DFT results

compound	space group	method	remark	energy of mixing ΔE<sub>mix</sub> (reference states: Ti<sub>3</sub>VO<sub>8</sub> and Hf<sub>3</sub>VO<sub>8</sub>, both in space group C222) [meV/atom]
hafnium titanium vanadium oxide HfTi<sub>2</sub>VO<sub>8</sub>	P2, #3	LDA	doubtful: it includes the strain energy of another functional's geometry	8.456